| Compound | System | Theory | Remark | Result |
|---|---|---|---|---|
| amorphous In-Ga-Zn oxide (In:Ga:Zn = 3:1:2) | O atom (of a hydroxyl; neighbours Ga at 1.92 Å (which has 5 O), Zn at 1.94 Å (5 O); H at 0.988 Å; 0.99 Å from the defect) at an O vacancy holding two H (charge +2; as one H on metal and a hydroxyl; the missing O was bonded to 2 In and 1 Ga; nearest metals In at 2.1 Å, In at 2.4 Å, Ga at 2.4 Å, Ga at 3.2 Å and Zn at 3.5 Å) | HSE06 on r²SCAN geometries | such values missed their lab check; a learned potential made the glass | ¹⁷O quadrupolar coupling constant C_Q -5.02 MHz; EFG asymmetry parameter η 0.40 |
| amorphous InGaZnO4 (cooled at 270 K/ps) | O atom (bonded to 3 Ga at 1.89 to 2.03 Å), defect-free, quenched sample 1 | r²SCAN with semicore states | such values missed their lab check; a learned potential made the glass | ¹⁷O quadrupolar coupling constant C_Q -4.28 MHz |
| amorphous In-Zn mixed oxide with a molar In-to-Zn ratio of 1:3 | O atom (bonded to 4 Zn; 3.26 Å from the defect) at an O vacancy (charge 0; the missing O was bonded to 1 In and 3 Zn; nearest metals Zn at 1.8 Å, Zn at 1.8 Å, Zn at 1.8 Å, In at 2.2 Å and Zn at 3.1 Å) | HSE06 on r²SCAN geometries | such values missed their lab check; a learned potential made the glass; includes a lasting rearrangement of the glass | ¹⁷O quadrupolar coupling constant C_Q -2.32 MHz |
| a-InGaZnO (In:Ga:Zn = 1:1:2) | O atom (bonded to 1 In, 1 Ga and 1 Zn; 3.02 Å from the defect) at interstitial H (charge -1; as H on metal; nearest metals Zn at 1.7 Å, Zn at 1.8 Å, Ga at 2.2 Å, Zn at 2.9 Å and Zn at 3.1 Å) | LAK on r²SCAN geometries | such values missed their lab check; a learned potential made the glass; usually not the lowest form at this charge; includes a lasting rearrangement of the glass | ¹⁷O quadrupolar coupling constant C_Q 4.80 MHz |
| a-InGaZnO (In:Ga:Zn = 1:1:4) | O atom (bonded to 1 Ga and 3 Zn; 3.42 Å from the defect) at an O vacancy holding one H (charge +1; as H on metal; the missing O was bonded to 1 Ga and 2 Zn; nearest metals Ga at 1.7 Å, Zn at 1.9 Å, Zn at 2.9 Å, Ga at 3.4 Å and Zn at 3.4 Å) | HSE06 on r²SCAN geometries | such values missed their lab check; a learned potential made the glass | ¹⁷O quadrupolar coupling constant C_Q 3.69 MHz |
| amorphous In-Ga oxide (In:Ga = 3:1) | O atom (bonded to 2 In and 1 Ga; 3.35 Å from the defect) at interstitial H (charge -1; as a hydroxyl; nearest metals Ga at 2.4 Å, Ga at 2.5 Å, In at 2.7 Å, Ga at 2.8 Å and In at 3.0 Å) | LAK on r²SCAN geometries | such values missed their lab check; a learned potential made the glass; it may ionize in a larger cell; metals trap two of the electrons, and in HSE06 such forms are almost never as stable as charge +1; includes a lasting rearrangement of the glass; the sign means little, as η is near 1 | ¹⁷O quadrupolar coupling constant C_Q 4.16 MHz |
| amorphous In-Zn mixed oxide with a molar In-to-Zn ratio of 2:1 | O atom (bonded to 2 In and 2 Zn; 2.83 Å from the defect) at an O vacancy holding one H (charge -1; as H on metal; the missing O was bonded to 3 In and 1 Zn; nearest metals Zn at 1.8 Å, In at 1.8 Å, In at 2.2 Å, Zn at 2.9 Å and In at 3.2 Å) | HSE06 on r²SCAN geometries | such values missed their lab check; a learned potential made the glass; it may ionize in a larger cell; metals trap two of the electrons, and in HSE06 such forms are almost never as stable as charge +1 | ¹⁷O quadrupolar coupling constant C_Q -3.43 MHz |
| amorphous In-Ga oxide (In:Ga = 1:2) | O atom (bonded to 1 In and 2 Ga at 1.84 to 2.23 Å), defect-free, quenched sample 2 | HSE06 on r²SCAN geometries | such values missed their lab check; a learned potential made the glass | ¹⁷O quadrupolar coupling constant C_Q 4.56 MHz |
| amorphous In-Ga-Zn oxide (In:Ga:Zn = 5:1:3) | O atom (bonded to 2 In and 2 Zn; 3.21 Å from the defect) (the lower in coupling of 2 such) at an O vacancy holding one H (charge +1; as H on metal; the missing O was bonded to 3 In and 1 Zn; nearest metals Zn at 1.8 Å, In at 2.2 Å, In at 2.3 Å, In at 2.5 Å and In at 3.6 Å) | DFT (r2SCAN) | such values missed their lab check; a learned potential made the glass | ¹⁷O quadrupolar coupling constant C_Q 3.08 MHz; EFG asymmetry parameter η 0.79 |
| amorphous In-Ga-Zn oxide (In:Ga:Zn = 1:3:2) | O atom (bonded to 1 In and 2 Ga; 2.25 Å from the defect) at an O vacancy (charge +2; the missing O was bonded to 1 In and 2 Ga; nearest metals Ga at 2.2 Å, In at 2.6 Å, Ga at 3.0 Å, Zn at 3.4 Å and In at 3.5 Å) | HSE06 on r²SCAN geometries | such values missed their lab check; a learned potential made the glass; includes a lasting rearrangement of the glass; the sign means little, as η is near 1 | ¹⁷O quadrupolar coupling constant C_Q 4.79 MHz |
| amorphous In-Zn oxide (In:Zn = 1:5) | O atom (bonded to 4 Zn; 3.28 Å from the defect) at an O vacancy holding one H (charge +1; as H on metal; the missing O was bonded to 4 Zn; nearest metals Zn at 1.9 Å, Zn at 2.0 Å, Zn at 2.0 Å, Zn at 2.8 Å and Zn at 3.1 Å) | LAK on r²SCAN geometries | such values missed their lab check; a learned potential made the glass | ¹⁷O quadrupolar coupling constant C_Q 1.75 MHz |
| amorphous form of In2O3 | O atom (bonded to 4 In at 2.11 to 2.35 Å), defect-free quenched configuration #4 | r²SCAN with semicore states | such values missed their lab check; a learned potential made the glass | ¹⁷O quadrupolar coupling constant C_Q 3.11 MHz |
| a-InGaZnO (In:Ga:Zn = 3:2:1) | O atom (bonded to 3 In and 1 Ga; 2.58 Å from the defect) (the higher in coupling of 2 such) at an O vacancy holding one H (charge +1; as H on metal; the missing O was bonded to 2 In and 2 Ga; nearest metals Ga at 2.1 Å, In at 2.2 Å, In at 2.2 Å, Ga at 2.4 Å and In at 3.5 Å) | DFT (r2SCAN) | such values missed their lab check; a learned potential made the glass | ¹⁷O quadrupolar coupling constant C_Q 2.96 MHz; EFG asymmetry parameter η 0.11 |
| a-InGaZnO (In:Ga:Zn = 5:1:6) | O atom (bonded to 4 In; 3.92 Å from the defect) at an O vacancy holding one H (charge -1; as H on metal; the missing O was bonded to 2 In and 2 Zn; nearest metals Zn at 1.9 Å, In at 2.1 Å, In at 2.1 Å, Zn at 2.5 Å and In at 3.2 Å) | LAK on r²SCAN geometries | such values missed their lab check; a learned potential made the glass; it may ionize in a larger cell; metals trap two of the electrons, and in HSE06 such forms are almost never as stable as charge +1 | ¹⁷O quadrupolar coupling constant C_Q -1.53 MHz |
| a-InGaZnO (In:Ga:Zn = 4:1:1) | O atom (bonded to 2 In, 1 Ga and 1 Zn at 1.97 to 2.23 Å), defect-free quenched configuration #4 | DFT (r2SCAN) | such values missed their lab check; a learned potential made the glass | ¹⁷O quadrupolar coupling constant C_Q -2.29 MHz; EFG asymmetry parameter η 0.56 |
| a-InGaZnO (In:Ga:Zn = 2:3:1) | O atom (bonded to 2 In, 1 Ga and 1 Zn at 1.98 to 2.27 Å), defect-free quenched configuration #2 | r²SCAN with semicore states | such values missed their lab check; a learned potential made the glass | ¹⁷O quadrupolar coupling constant C_Q 2.12 MHz |